Calculated properties

formula & system & theory & remark & transition level above valence band of 4H-SiC (+2/+1) [eV] & transition level above valence band of 4H-SiC (+1/0) [eV] & transition level above valence band of 4H-SiC (0/-2) [eV] \\
\hline
a C vacancy near the interface of SiO2 on the polar faces of 4H-SiC & 5.8 Å into the 4H-SiC from interface 2, the C face, (000-1), of 4H-SiC against SiO2, at a site bonded to 4 Si & TASK & one site in one model; the same calculation in HSE06 missed its lab check & 1.34 & 1.47 & 2.35 \\